Formula	System	Theory	Remark	Maximum magnitude of the restoring force acting on the outgoing H2O [eV/Å]	H2O height relative to its initial position at maximum force [angstrom]	Polar emission angle of H2O on clearing the surface [degrees]	Lateral center-of-mass kinetic energy of H2O upon detachment from the surface [eV]	KE_rot + KE_vib of H2O as it clears the surface [eV]	Slab KE as the H2O fragment clears the surface [eV]
α-quartz SiO2(0001) (9.7 geminal Si–OH per nm²) modified with HCl at 4.2 nm⁻²	recoil ejection of H2O from the surface, 7.016 eV center-of-mass recoil of H2O along the outward normal, with its O atom 3.30 Å below the highest atom and 1 O-Si bond to the substrate, cell area 1.44 nm², T = 0 K, one trajectory	r²SCAN molecular dynamics	may be off, as the trajectory didn't conserve energy well	6.99	0.70	19	0.06	0.72	1.51